DFT results

Phosphorus substituting for selenium (site 1 of 2) in YCu2BiO2Se2 [P4mm] (site fraction 1/8) was studied in r2SCAN, where its substitution energy equals 1.04 eV.

Within HSE06, the Au3Sn2Bi (010) surface [P21/m] (6.3 Å thick layer) (remark: doubtful) is found to have a density of states within about 0.2 eV of the Fermi level of 0.355 states/eV per atom.

Within r2SCAN, a (10-10) film of Sc3RhNi2Sn3 (about 13 Å thick (on the ordered crystal's own axes), with Hf for the outermost Sc) is found to have a density of states within about 0.2 eV of the Fermi level of 0.592 states/eV per atom.

Within LDA, the PbCdSnTe3 (100) surface [Imm2] (4.4 Å thick layer) is found to have an ionization potential of 4.71 eV.

Within HSE06, the (001) surface of Mg5ZnGa6 [Immm] (19.0 Å film) (remark: doubtful: it includes the strain energy of another functional's geometry) is found to have a surface energy of 0.68 J/m².

Within PBEsol, chlorine substituting for sulfur (5-fold site) in LaAuS2 [Pbcm] (site fraction 1/16) is found to have a substitution energy of 0.31 eV.

Within r2SCAN+SOC, the (010) surface of HfTiBi [Pnma] (7.6 Å film) (remark: doubtful: it includes the strain energy of another functional's geometry) is found to have a surface energy of 1.56 J/m².

the Lu2Cu2In (101) surface [P4/mbm] (9.8 Å thick layer) was studied in r2SCAN, where its mean distance to the nearest neighbour equals 2.648 Å, its distance between the film's outermost nuclei equals 8.848 Å and its shortest distance between two atoms equals 2.442 Å.